{"compound": "NaLi3Th2Se6", "space_group": "C2/m, monoclinic", "method": "r2SCAN meta-GGA", "mean Bader atomic volume of sodium [Å3]": 9.4, "mean Bader atomic volume of lithium [Å3]": 4.3, "mean Bader atomic volume of thorium [Å3]": 22.0, "mean Bader atomic volume of selenium [Å3]": 38.7}
{"compound": "Fr2NaEuI6", "space_group": "Fm-3m, cubic", "method": "r2SCAN+rVV10", "mean Bader atomic volume of francium [Å3]": 49.3, "mean Bader atomic volume of sodium [Å3]": 9.2, "mean Bader atomic volume of europium [Å3]": 19.2, "mean Bader atomic volume of iodine [Å3]": 54.8}
{"compound": "La3Pt5", "space_group": "C2/m, monoclinic", "method": "r2SCAN meta-GGA", "mean Bader atomic volume of lanthanum [Å3]": 20.8, "mean Bader atomic volume of platinum [Å3]": 23.9}
{"compound": "Bi4InTe7", "space_group": "P-3m1", "method": "r2SCAN+rVV10", "mean Bader atomic volume of bismuth [Å3]": 27.4, "mean Bader atomic volume of indium [Å3]": 22.7, "mean Bader atomic volume of tellurium [Å3]": 39.5}
{"compound": "RbHBrF", "space_group": "Cm", "method": "r2SCAN+rVV10", "mean Bader atomic volume of rubidium [Å3]": 27.5, "mean Bader atomic volume of hydrogen [Å3]": 1.6, "mean Bader atomic volume of bromine [Å3]": 44.5, "mean Bader atomic volume of fluorine [Å3]": 17.7}
{"compound": "Hg2Co2O2(SO4)2·H2O", "space_group": "Pbcm, orthorhombic", "method": "r2SCAN+U", "mean Bader atomic volume of mercury [Å3]": 21.2, "mean Bader atomic volume of cobalt [Å3]": 9.3, "mean Bader atomic volume of hydrogen [Å3]": 1.5, "mean Bader atomic volume of sulfur [Å3]": 3.5, "mean Bader atomic volume of oxygen [Å3]": 14.0}
{"compound": "KRuBr6", "space_group": "F-43m, cubic", "method": "r2SCAN+rVV10", "mean Bader atomic volume of potassium [Å3]": 22.2, "mean Bader atomic volume of ruthenium [Å3]": 13.5, "mean Bader atomic volume of bromine [Å3]": 35.3}
{"compound": "MgPt2Zn", "space_group": "P4/mmm, tetragonal", "method": "r2SCAN meta-GGA", "mean Bader atomic volume of magnesium [Å3]": 5.2, "mean Bader atomic volume of platinum [Å3]": 22.0, "mean Bader atomic volume of zinc [Å3]": 10.0}
{"compound": "Ba5Au2Zn", "space_group": "I4/mcm, tetragonal", "method": "r2SCAN meta-GGA", "mean Bader atomic volume of barium [Å3]": 36.5, "mean Bader atomic volume of gold [Å3]": 40.7, "mean Bader atomic volume of zinc [Å3]": 54.2}
{"compound": "La4Se7S", "space_group": "P1, triclinic", "method": "r2SCAN+rVV10", "mean Bader atomic volume of lanthanum [Å3]": 20.8, "mean Bader atomic volume of selenium [Å3]": 27.8, "mean Bader atomic volume of sulfur [Å3]": 28.8}
{"compound": "Au4InAl", "space_group": "C2/m, monoclinic", "method": "r2SCAN meta-GGA", "mean Bader atomic volume of gold [Å3]": 21.1, "mean Bader atomic volume of indium [Å3]": 15.6, "mean Bader atomic volume of aluminum [Å3]": 7.7}
{"compound": "Ba3PBr2", "space_group": "Fddd, orthorhombic", "method": "r2SCAN+rVV10", "mean Bader atomic volume of barium [Å3]": 30.2, "mean Bader atomic volume of phosphorus [Å3]": 42.8, "mean Bader atomic volume of bromine [Å3]": 40.6}
{"compound": "Hf3Pt3Sb4", "space_group": "I-43d, cubic", "method": "r2SCAN meta-GGA", "mean Bader atomic volume of hafnium [Å3]": 14.7, "mean Bader atomic volume of platinum [Å3]": 23.4, "mean Bader atomic volume of antimony [Å3]": 23.4}
{"compound": "C12H12N6O4", "space_group": "P-1, triclinic", "method": "r2SCAN+rVV10", "mean Bader atomic volume of carbon [Å3]": 8.6, "mean Bader atomic volume of hydrogen [Å3]": 6.1, "mean Bader atomic volume of oxygen [Å3]": 16.2, "mean Bader atomic volume of nitrogen [Å3]": 14.0}
{"compound": "SrPdPtSi2", "space_group": "I-4m2", "method": "r2SCAN meta-GGA", "mean Bader atomic volume of strontium [Å3]": 17.1, "mean Bader atomic volume of palladium [Å3]": 19.7, "mean Bader atomic volume of platinum [Å3]": 23.7, "mean Bader atomic volume of silicon [Å3]": 16.1}
{"compound": "C14H32Cl8Fe2N4O6", "space_group": "P-1, triclinic", "method": "r2SCAN+rVV10", "mean Bader atomic volume of nitrogen [Å3]": 8.7, "mean Bader atomic volume of hydrogen [Å3]": 4.8, "mean Bader atomic volume of iron [Å3]": 8.8, "mean Bader atomic volume of carbon [Å3]": 7.5, "mean Bader atomic volume of oxygen [Å3]": 16.0, "mean Bader atomic volume of chlorine [Å3]": 31.8}
{"compound": "SrPd6Al4", "space_group": "P-6m2, hexagonal", "method": "r2SCAN meta-GGA", "mean Bader atomic volume of strontium [Å3]": 17.4, "mean Bader atomic volume of palladium [Å3]": 22.2, "mean Bader atomic volume of aluminum [Å3]": 8.0}
{"compound": "ZrNb2B4", "space_group": "Immm, orthorhombic", "method": "r2SCAN meta-GGA", "mean Bader atomic volume of zirconium [Å3]": 11.2, "mean Bader atomic volume of niobium [Å3]": 13.3, "mean Bader atomic volume of boron [Å3]": 9.7}
{"compound": "AgCdRhCl6", "space_group": "P-31c, trigonal", "method": "r2SCAN meta-GGA", "mean Bader atomic volume of silver [Å3]": 19.8, "mean Bader atomic volume of cadmium [Å3]": 16.1, "mean Bader atomic volume of rhodium [Å3]": 13.3, "mean Bader atomic volume of chlorine [Å3]": 26.4}
{"compound": "Be2Sn2AsP3", "space_group": "C2, monoclinic", "method": "r2SCAN meta-GGA", "mean Bader atomic volume of beryllium [Å3]": 2.5, "mean Bader atomic volume of tin [Å3]": 21.8, "mean Bader atomic volume of arsenic [Å3]": 29.7, "mean Bader atomic volume of phosphorus [Å3]": 28.4}
{"compound": "Ga2Al2GeO8", "space_group": "C2/m, monoclinic", "method": "r2SCAN meta-GGA", "mean Bader atomic volume of gallium [Å3]": 6.9, "mean Bader atomic volume of aluminum [Å3]": 3.5, "mean Bader atomic volume of germanium [Å3]": 6.2, "mean Bader atomic volume of oxygen [Å3]": 13.6}
{"compound": "KLiMg2Br6", "space_group": "C2/c, monoclinic", "method": "r2SCAN+rVV10", "mean Bader atomic volume of potassium [Å3]": 21.5, "mean Bader atomic volume of lithium [Å3]": 4.0, "mean Bader atomic volume of magnesium [Å3]": 6.6, "mean Bader atomic volume of bromine [Å3]": 45.5}
{"compound": "K2BaThS4", "space_group": "P2/m, monoclinic", "method": "r2SCAN+rVV10", "mean Bader atomic volume of potassium [Å3]": 22.1, "mean Bader atomic volume of barium [Å3]": 26.8, "mean Bader atomic volume of thorium [Å3]": 21.6, "mean Bader atomic volume of sulfur [Å3]": 36.8}
{"compound": "Y8P4Se3", "space_group": "C2/m", "method": "r2SCAN meta-GGA", "mean Bader atomic volume of yttrium [Å3]": 18.3, "mean Bader atomic volume of phosphorus [Å3]": 31.7, "mean Bader atomic volume of selenium [Å3]": 31.5}
{"compound": "PdCu2Al4", "space_group": "I4/mmm, tetragonal", "method": "r2SCAN meta-GGA", "mean Bader atomic volume of palladium [Å3]": 26.9, "mean Bader atomic volume of copper [Å3]": 20.1, "mean Bader atomic volume of aluminum [Å3]": 9.0}
{"compound": "HgMnIO6", "space_group": "C2, monoclinic", "method": "r2SCAN meta-GGA", "mean Bader atomic volume of mercury [Å3]": 18.3, "mean Bader atomic volume of manganese [Å3]": 7.9, "mean Bader atomic volume of iodine [Å3]": 8.7, "mean Bader atomic volume of oxygen [Å3]": 13.3}
{"compound": "Ba2AuSi", "space_group": "Cmcm, orthorhombic", "method": "r2SCAN meta-GGA", "mean Bader atomic volume of barium [Å3]": 30.9, "mean Bader atomic volume of gold [Å3]": 42.5, "mean Bader atomic volume of silicon [Å3]": 35.5}
{"compound": "Hf4Co4Si7", "space_group": "I4/mmm, tetragonal", "method": "r2SCAN meta-GGA", "mean Bader atomic volume of hafnium [Å3]": 13.4, "mean Bader atomic volume of cobalt [Å3]": 12.1, "mean Bader atomic volume of silicon [Å3]": 14.6}
{"compound": "C5H2Br2S3", "space_group": "P21/c", "method": "r2SCAN+rVV10", "mean Bader atomic volume of carbon [Å3]": 9.7, "mean Bader atomic volume of hydrogen [Å3]": 6.5, "mean Bader atomic volume of sulfur [Å3]": 26.0, "mean Bader atomic volume of bromine [Å3]": 33.9}
{"compound": "HfMn2", "space_group": "P63/mmc, hexagonal", "method": "r2SCAN meta-GGA", "mean Bader atomic volume of hafnium [Å3]": 15.8, "mean Bader atomic volume of manganese [Å3]": 15.9}
{"compound": "NdPt2Ge2", "space_group": "I4/mmm, tetragonal", "method": "r2SCAN meta-GGA", "mean Bader atomic volume of neodymium [Å3]": 19.5, "mean Bader atomic volume of platinum [Å3]": 21.7, "mean Bader atomic volume of germanium [Å3]": 16.3}
{"compound": "Ba2ScTcO6", "space_group": "C2/m, monoclinic", "method": "r2SCAN meta-GGA", "mean Bader atomic volume of barium [Å3]": 22.7, "mean Bader atomic volume of scandium [Å3]": 8.2, "mean Bader atomic volume of technetium [Å3]": 9.4, "mean Bader atomic volume of oxygen [Å3]": 13.3}